First-principles data

NiCo2 (P-3m1, trigonal)
functional: r2SCAN
net moment: 1.43 μB/atom

VFeNiAl (F-43m)
functional: r2SCAN
mean Bader basin volume (V): 9.8 Å³
mean Bader basin volume (Fe): 16.1 Å³
mean Bader basin volume (Ni): 15.5 Å³
mean Bader basin volume (Al): 5.9 Å³

PbBaF4 (P4/mmm, tetragonal)
functional: r2SCAN
volume: 18.5 Å³/atom

Ga2Co4Y2Ca (C2/m, monoclinic)
functional: r2SCAN
nearest neighbours (Co–Co): 2.34 Å
nearest neighbours (Co–Ga): 2.42 Å
nearest neighbours (Ca–Co): 2.72 Å
nearest neighbours (Y–Co): 2.95 Å

Co7W (Fm-3m, cubic)
functional: r2SCAN
reflectance (450 nm): 64 %
reflectance (550 nm): 67 %
reflectance (633 nm): 66 %
reflectance (650 nm): 67 %

PdNi3Si4 (P21/m, monoclinic)
functional: r2SCAN
volume: 12.7 Å³/atom

Ir3BaGe2 (P6/mmm, hexagonal)
functional: r2SCAN
electrons per atom (filled shells, Ge 4p): 2.9
band centre from the Fermi level (filled shells, Ge 4p): -4.37 eV

Mn12La (I-4m2, tetragonal)
functional: r2SCAN
nearest neighbours (Mn–Mn): 2.53 Å
nearest neighbours (La–Mn): 3.23 Å

La4In5S13 (Pbam)
functional: r2SCAN
computed band gap: 0.00 eV

AgPd2Nb (P4/mmm, tetragonal)
functional: r2SCAN
energy of formation: -0.24 eV/atom

KCs3Po2O6 (P-3m1, trigonal)
functional: r²SCAN+rVV10 shifted to the HSE06 gap
refractive index at long wavelengths: 1.81
electronic permittivity: 3.27
refractive index at 589 nm: 1.85
birefringence at long wavelengths: 0.075
birefringence at 589 nm: 0.087
Abbe number: 26

InAu4Sc (Cmmm, orthorhombic)
functional: r2SCAN
permittivity at 633 nm (ε1): 3.7
permittivity at 633 nm (ε2): 21

C6H12O6 (P-1, triclinic)
functional: r²SCAN+rVV10
distance to the next valence band: 0.06 eV

RuBi2PbO8 (P2/m, monoclinic)
functional: r2SCAN
nearest neighbours (Ru–O): 1.77 Å
nearest neighbours (Bi–O): 2.16 Å
nearest neighbours (Pb–O): 2.20 Å

Al4GaCu (C2/m, monoclinic)
functional: r2SCAN
computed band gap: 0.00 eV

RuMnLaC2 (I-4m2, tetragonal)
functional: r2SCAN
remark: metallic, and in good metals electrons carry most of the heat
bulk over shear modulus: 2.34
longitudinal sound speed: 5.51 km/s
transverse sound speed: 2.87 km/s
mean sound speed: 3.22 km/s
Debye temperature: 398 K
minimum lattice thermal conductivity: 1.1 W/(m K)

Tl2TcSc6 (P-62m, hexagonal)
functional: r2SCAN
states at Fermi level with spin-orbit coupling: 0.90 per eV per atom

RuCo5Hf6 (Immm, orthorhombic)
functional: r2SCAN
nearest neighbours (Hf–Co): 2.74 Å
nearest neighbours (Hf–Ru): 2.76 Å

Co12La2As7 (P-6, hexagonal)
functional: r2SCAN
states at the Fermi level per eV per atom of its element (La 5d): 0.34
states at the Fermi level per eV per atom of its element (La 4f): 0.053
states at the Fermi level per eV per atom of its element (Co 3d): 0.56
states at the Fermi level per eV per atom of its element (As 4s): 0.017
states at the Fermi level per eV per atom of its element (As 4p): 0.18

Ag2Hg2US6 (C2/m)
functional: r²SCAN+rVV10
energy of formation: -0.54 eV/atom

Pt2RhGe (Fmmm)
functional: r2SCAN
absorption of a small sphere in water (400 to 700 nm): 10 μm²/μm³
absorption of a small sphere in water (700 to 1350 nm): 3.3 μm²/μm³

Al2YLa (Imm2, orthorhombic)
functional: r2SCAN
plasma frequency: 3.34 eV
rms Fermi velocity: 4.86 ×10⁵ m/s
resistivity times mean free path: 22.6 ×10⁻¹⁶ Ω m²
lowest plasma frequency: 3.17 eV
highest plasma frequency: 3.55 eV
resistivity times mean free path along best axis: 21.3 ×10⁻¹⁶ Ω m²

PtPd2Rh2 (Cmcm, orthorhombic)
functional: r2SCAN
unscreened plasma energy of free electrons: 5.76 eV
least unscreened plasma energy over polarisations: 4.74 eV
lowest plasmon: 8.26 eV
plasmonic quality −ε1/ε2 at 633 nm: 1.2
sunlight absorbed by an opaque piece: 18 %
daylight through a 10 nm film: 15 %

Cu5PdGe2 (Pbam, orthorhombic)
functional: r2SCAN
mean Bader charge (Pd): -0.43 e
mean Bader charge (Cu): 0.08 e
mean Bader charge (Ge): 0.01 e